First-principles data

Ru(CH3C(O)CHC(CH2)O)(acac)(ads) → Ru(acac)(ads) + CH3C(O)CHC(CH2)O(ads) on Ru(10-15), acac: acetylacetonate by r2SCAN+rVV10//rev-vdW-DF2 (remark: this method puts whole depositions too far uphill) => energy change of the surface reaction, each species adsorbed on its own -0.17 eV